DFT results

r²SCAN gives a Cl substitutional on P (next to 4 Hf and 2 Sc) in Sc3Hf5P8 (space group R-3m, No. 166) (Cl doping level: 6.25%) a lattice constant a of 7.438 Å, a lattice constant c of 18.27 Å, a mean distance from the doped site to its 6 nearest neighbours of 2.838 Å and a change in volume per atom of 0.693 %. r²SCAN gives Ti15AgC16 (space group Im-3m, No. 229) a lattice constant a of 8.689 Å. GGA-PBEsol predicts that a Cd substitutional on Co in ZnCo2O4 (space group I41/amd, No. 141) (1 out of 8) has a lattice constant a of 5.780 Å, a lattice constant c of 8.144 Å, a mean distance from the doped site to its 6 nearest neighbours of 2.204 Å and a change in volume per atom of 4.512 %. r²SCAN predicts that Fe substituting for Pt in PtNi3CuAl3 (space group P4mm) (1 in 4) has a lattice constant a of 2.871 Å, a lattice constant c of 11.71 Å, a mean distance from the doped site to its 14 nearest neighbours of 2.733 Å and a change in volume per atom of -0.613 %. r²SCAN gives Nb2RhCo (space group P4/mmm, No. 123) a lattice constant a of 2.810 Å, a lattice constant c of 7.468 Å, a density of 9.792 g/cm³, a mean distance to the nearest neighbour of 2.694 Å and a shortest distance between two atoms of 2.661 Å. r²SCAN predicts that MgZn2S3 (space group Cm, No. 8) has a lattice constant a of 6.710 Å, a lattice constant b of 11.62 Å and a lattice constant c of 3.866 Å. rVV10 predicts that Nb3WSeTe7 (space group Cm, No. 8) has a lattice constant a of 6.351 Å, a lattice constant b of 3.667 Å and a lattice constant c of 27.79 Å. r²SCAN gives VRh2Pt (space group Ama2, No. 40) a lattice constant a of 4.316 Å, a lattice constant b of 9.431 Å and a lattice constant c of 5.422 Å.